DFT results

Formula & Symmetry & System & Functional & Remark & Result \\
\hline
Al₂CuInO₅ & P3m1, trigonal & - & revTPSS & - & electronic density of states near the Fermi level (within about 0.2 eV) 0.432 states/eV per atom; degree of spin polarisation around E_F -63.76 %; largest local magnetic moment (spin contribution) 0.133 Bohr magnetons \\
Fe₂CoGe & F4̄3m, cubic & - & r2SCAN & - & electronic density of states near the Fermi level (within about 0.2 eV) 0.673 states/eV per atom; average Fermi velocity 3.664 10⁵ m/s; degree of spin polarisation around E_F -39.79 %; largest local magnetic moment (spin contribution) 2.820 Bohr magnetons \\
CoCu₄Al₂ & R3̄m, rhombohedral & - & r2SCAN & - & electronic density of states near the Fermi level (within about 0.2 eV) 0.417 states/eV per atom; degree of spin polarisation around E_F -24.90 %; largest local magnetic moment (spin contribution) 1.056 Bohr magnetons \\
Mg₄Pt₃Zn & P4/mmm, tetragonal & - & r2SCAN & - & electronic density of states near the Fermi level (within about 0.2 eV) 0.263 states/eV per atom \\
Hf₆FeGa₂ & P6̄2m, hexagonal & at 8 GPa & rMS-RPBEl & - & electronic density of states near the Fermi level (within about 0.2 eV) 1.008 states/eV per atom \\
ZrCo₂As₂ & P3̄m1, trigonal & - & MGGAC & doubtful: the average over energy may be far from the value at the Fermi level itself, and can even change the other way & electronic density of states near the Fermi level (within about 0.2 eV) 0.858 states/eV per atom \\
Al3Cu4 & I4/mmm & +1% uniaxial strain along [001], other dimensions held & r2SCAN & - & electronic density of states near the Fermi level (within about 0.2 eV) 0.187 states/eV per atom; strain energy E_s 0.624 meV/atom; uniaxial tensile stress (negative in compression) 1.861 GPa \\
Nb₃C₄ & Immm, orthorhombic & fixed Nb₃B₄ cell & rMS-RPBEl & - & electronic density of states near the Fermi level (within about 0.2 eV) 0.410 states/eV per atom \\
Hf2TiSe4Te2 & C2/m & - & r²SCAN+D3(BJ) & - & electronic density of states near the Fermi level (within about 0.2 eV) 0.224 states/eV per atom \\
hexagonal Ta₂N & P3̄1m, trigonal & uniaxially strained by +2.4% along [11̄00], zero transverse strain & rev-vdW-DF2 & - & electronic density of states near the Fermi level (within about 0.2 eV) 0.368 states/eV per atom \\
Fe₃Ir₂Ni₅ & P3m1, trigonal & under uniaxial strain of -1.5% in the [0001] direction & PBEsol & - & electronic density of states near the Fermi level (within about 0.2 eV) 1.316 states/eV per atom; degree of spin polarisation around E_F -13.73 %; largest local magnetic moment (spin contribution) 2.512 Bohr magnetons; strain energy E_s 2.372 meV/atom; uniaxial tensile stress (negative in compression) -4.644 GPa \\
Re2MoTe6 & C2/m & at 4 GPa & r²SCAN+rVV10 & - & electronic density of states near the Fermi level (within about 0.2 eV) 0.482 states/eV per atom \\
HfNbGaC & P6̄m2, hexagonal & - & AM05 & - & electronic density of states near the Fermi level (within about 0.2 eV) 0.295 states/eV per atom \\
VMoMnGe & F4̄3m, cubic & - & LDA & not the ground state & electronic density of states near the Fermi level (within about 0.2 eV) 0.945 states/eV per atom; average Fermi velocity 2.715 10⁵ m/s; largest local magnetic moment (spin contribution) 0.011 Bohr magnetons \\
ZrNiAgSi₂ & I4̄m2, tetragonal & - & AM05 & - & electronic density of states near the Fermi level (within about 0.2 eV) 0.328 states/eV per atom \\
Co₄ZnGaN₂ & P6̄m2, hexagonal & - & vdW-DF-cx & - & electronic density of states near the Fermi level (within about 0.2 eV) 0.494 states/eV per atom \\
purple plague (AuAl2) & Fm-3m & -2% uniaxial strain along [110] & HSE06 & - & electronic density of states near the Fermi level (within about 0.2 eV) 0.258 states/eV per atom; average Fermi velocity 12.58 10⁵ m/s \\
La₄As₂SbBi & P2/m, monoclinic & - & r2SCAN & - & electronic density of states near the Fermi level (within about 0.2 eV) 0.076 states/eV per atom \\
Zr₆GaP₂ & P6̄2m, hexagonal & +3% isotropic strain within the (0001) plane & LDA+SOC & - & electronic density of states near the Fermi level (within about 0.2 eV) 0.389 states/eV per atom; strain energy E_s 25.82 meV/atom; average in-plane stress (tensile positive) 7.202 GPa \\
D022 NbNi₃ & - & +1.5% isotropic strain within the (001) plane & SCAN & - & electronic density of states near the Fermi level (within about 0.2 eV) 0.411 states/eV per atom; average Fermi velocity 4.129 10⁵ m/s \\
Ba₂SrScO₆ & Fm3̄m, cubic & at 2 GPa & r²SCAN+rVV10 & - & electronic density of states near the Fermi level (within about 0.2 eV) 1.544 states/eV per atom \\
FeB-type MnB & Pnma & +1.5% uniaxial strain along [010] & PBEsol & - & electronic density of states near the Fermi level (within about 0.2 eV) 0.591 states/eV per atom; degree of spin polarisation around E_F 30.08 %; largest local magnetic moment (spin contribution) 1.820 Bohr magnetons; strain energy E_s 2.419 meV/atom; uniaxial tensile stress (negative in compression) 6.564 GPa \\
NbV₂Ge & Ama2, orthorhombic & fixed NbV₂Si cell & PBEsol & - & electronic density of states near the Fermi level (within about 0.2 eV) 1.323 states/eV per atom \\
FePt6In & P4/mmm & - & r2SCAN & - & electronic density of states near the Fermi level (within about 0.2 eV) 0.646 states/eV per atom; degree of spin polarisation around E_F 5.92 %; largest local magnetic moment (spin contribution) 3.582 Bohr magnetons \\
InCu₂SnBi & C2/m, monoclinic & fixed InAu₂SnBi cell & r2SCAN & - & electronic density of states near the Fermi level (within about 0.2 eV) 0.394 states/eV per atom \\
Co₃In₂B₂ & Cmmm, orthorhombic & - & PBEsol & - & electronic density of states near the Fermi level (within about 0.2 eV) 0.642 states/eV per atom; degree of spin polarisation around E_F -2.15 %; Voigt–Reuss–Hill shear modulus 62.88 GPa; E_VRH 168.3 GPa; largest local magnetic moment (spin contribution) 0.075 Bohr magnetons; Poisson's ratio from the Hill-averaged bulk and shear moduli 0.338 \\
CaMoF₆ & Fm3̄m, cubic & - & vdW-DF-C09 & - & electronic density of states near the Fermi level (within about 0.2 eV) 0.936 states/eV per atom; degree of spin polarisation around E_F 100 %; largest local magnetic moment (spin contribution) 1.615 Bohr magnetons \\
Rb₂VBr₅ & I4mm, tetragonal & - & r2SCAN & - & electronic density of states near the Fermi level (within about 0.2 eV) 0.697 states/eV per atom; degree of spin polarisation around E_F 100 %; largest local magnetic moment (spin contribution) 1.967 Bohr magnetons \\
ZrTiSn₂Se₂ & P4mm, tetragonal & at 4 GPa & r2SCAN & - & electronic density of states near the Fermi level (within about 0.2 eV) 0.355 states/eV per atom \\
La2CuN3 & Immm & -1.2% biaxial strain in the (100) plane & PBEsol & - & electronic density of states near the Fermi level (within about 0.2 eV) 0.621 states/eV per atom; largest local magnetic moment (spin contribution) 0.103 Bohr magnetons; strain energy E_s 3.798 meV/atom; average in-plane stress (tensile positive) -3.679 GPa \\
Al₃N₂As & I4̄m2, tetragonal & +0.75% isotropic strain within the (001) plane & PBEsol & - & electronic density of states near the Fermi level (within about 0.2 eV) 0.080 states/eV per atom; strain energy E_s 0.160 meV/atom; average in-plane stress (tensile positive) 0.437 GPa \\
TiPtTe₄ & P2/m, monoclinic & at 4 GPa & OFR2 & - & electronic density of states near the Fermi level (within about 0.2 eV) 0.564 states/eV per atom \\